Simulation summary

## amorphous 2:1:1 indium-gallium-zinc oxide, O atom (bonded to 2 In and 1 Zn at 1.93 to 2.07 Å), sample 7, generated by quenching, no defect introduced
r2SCAN with semicore states results
remark: such values missed their lab check; a learned potential made the glass
quadrupole coupling C_Q of ¹⁷O: 4.45 MHz

## amorphous 1:4:1 indium-gallium-zinc oxide, O atom (bonded to 2 In and 1 Ga; 2.66 Å from the defect) at an O vacancy (charge 0; the missing O was bonded to 1 In and 2 Ga; nearest metals Ga at 1.3 Å, Ga at 1.6 Å, In at 2.2 Å, In at 3.4 Å and Ga at 3.4 Å)
DFT-r2SCAN results
remark: such values missed their lab check; a learned potential made the glass
quadrupole coupling C_Q of ¹⁷O: 5.16 MHz
field-gradient asymmetry η: 0.20

## amorphous 2:1:2 indium-gallium-zinc oxide, O atom (bonded to 1 In and 3 Zn at 1.91 to 2.11 Å), sample 3, generated by quenching, no defect introduced
HSE06 on r2SCAN geometries results
remark: such values missed their lab check; a learned potential made the glass
quadrupole coupling C_Q of ¹⁷O: -1.36 MHz

## a-InGaZnO4 at a low density of 5.53 g/cm³, O atom (bonded to 2 In and 1 Ga; 2.22 Å from the defect) at interstitial H (charge +1; as a hydroxyl; nearest metals In at 2.5 Å, Zn at 2.6 Å, In at 2.6 Å, Zn at 2.7 Å and Ga at 2.9 Å)
DFT-r2SCAN results
remark: such values missed their lab check; a learned potential made the glass; includes a lasting rearrangement of the glass
quadrupole coupling C_Q of ¹⁷O: 5.57 MHz
field-gradient asymmetry η: 0.64